According to DFT-PBEsol, Fe substituting for Ir in Ba2IrO4 (space group I4/mmm) (1 in 5) has an electronic density of states near the Fermi level (within about 0.4 eV) of 0.434 states/eV per atom, a DOS spin polarization near E_F of -5.10 % and a largest on-site spin moment of 3.635 μ_B. According to optB88-vdW, a scandium substitutional on zirconium (ScZr) (13-fold site) in Co2Zr3Si4 (space group C2/m, No. 12) (1 in 9) has an electronic density of states near the Fermi level (within about 0.4 eV) of 0.594 states/eV per atom. At the DFT-PBEsol level, a zinc substitutional on gold (ZnAu) (6-fold site) in LaAu5 (space group P6/mmm, No. 191) (3.33% Zn) shows an electronic density of states near the Fermi level (within about 0.4 eV) of 0.556 states/eV per atom. At the r2SCAN+D3(BJ) level, a phosphorus substitutional on sulfur (PS) (site 3 of 4) in TaNb2ReS8 (space group Imm2, No. 44) (1 in 16) shows an electronic density of states near the Fermi level (within about 0.4 eV) of 0.372 states/eV per atom. According to DFT-HSE06, a platinum substitutional on cobalt (PtCo) in CoNi3Al4 (space group C2/m, No. 12) (1 in 4) has an electronic density of states near the Fermi level (within about 0.4 eV) of 0.239 states/eV per atom, a DOS spin polarization near E_F of -3.65 %, a total magnetic moment per cell of 6.226 μ_B and a largest on-site spin moment of 1.509 μ_B. According to SG4, B11 TiAu (space group P4/nmm) has an electronic density of states near the Fermi level (within about 0.4 eV) of 0.600 states/eV per atom. According to optB88-vdW, an oxygen substitutional on nitrogen (ON) (site 2 of 5) in Hf3Ti4C2N5 (space group R3m, No. 160) (20% O) (remark: doubtful: the average over energy may be far from the value at the Fermi level itself, and can even change the other way) has an electronic density of states near the Fermi level (within about 0.4 eV) of 0.365 states/eV per atom. At the SCAN+rVV10 level, a lithium substitutional on silver (LiAg) (next to 8 Ag and 4 Au) in Au2Ag3 (space group I4/mmm, No. 139) (1 in 15) shows an electronic density of states near the Fermi level (within about 0.4 eV) of 0.237 states/eV per atom. According to optPBE-vdW, a neutral Y vacancy (next to 4 Ge and 8 Zn) in Y2Zn3Ge (space group Fmmm) (36-atom cell) has an electronic density of states near the Fermi level (within about 0.4 eV) of 0.525 states/eV per atom. According to r2SCAN+D3(BJ)-ATM, a selenium substitutional on phosphorus (SeP) in BaPt2P (space group I41/amd, No. 141) (1 in 8) has an electronic density of states near the Fermi level (within about 0.4 eV) of 0.273 states/eV per atom. According to DFT (LDA), MgHf2Ni9 (space group P4/mmm, No. 123) has an electronic density of states near the Fermi level (within about 0.4 eV) of 0.936 states/eV per atom, a DOS spin polarization near E_F of -12.38 % and a largest on-site spin moment of 0.249 μ_B. At the optB86b-vdW level, a tantalum substitutional on aluminum (Ta_Al) (site 2 of 2) in D022 VAl3 (space group I4/mmm, No. 139) (1 in 27) shows an electronic density of states near the Fermi level (within about 0.4 eV) of 0.423 states/eV per atom. At the DFT-PBEsol level, a neutral missing rhodium atom (VRh) (site 2 of 4) in Ti2IrRh9 (space group P4/mmm, No. 123) (48-atom cell) shows an electronic density of states near the Fermi level (within about 0.4 eV) of 0.951 states/eV per atom. At the HISS level, a neutral missing chlorine atom (VCl) in TcF2Cl2 (space group Cmmm, No. 65) (30-atom cell) shows an electronic density of states near the Fermi level (within about 0.4 eV) of 0.348 states/eV per atom. At the r2SCAN-L level, a silver substitutional on palladium (AgPd) (site 2 of 2) in Ca2Pd (space group P31m, No. 157) (1 in 9) shows an electronic density of states near the Fermi level (within about 0.4 eV) of 0.522 states/eV per atom. At the WC level, Rh substituting for Mo in A15 Mo3Si (space group Pm-3n) (1 in 24) shows an electronic density of states near the Fermi level (within about 0.4 eV) of 0.547 states/eV per atom.